First-principles data

Formula, Space group, Theory, Result
tetragonal CdPtNiZn, "I-4m2, No. 119", PBEsol, elastic constant C13 151.5 GPa; elastic constant C33 207.7 GPa; elastic constant C44 67.67 GPa; Drude plasma energy (mean over directions) 6.411 eV; Drude plasma energy (in the basal plane) 5.653 eV; Drude plasma energy (along c) 7.706 eV
cubic Zn2Ge, "Fm-3m, No. 225", HISS, Poisson's ratio (Hill average) 0.310; longitudinal speed of sound in a polycrystal 4.292 km/s; transverse speed of sound in a polycrystal 2.251 km/s; elastic Debye temperature 286.8 K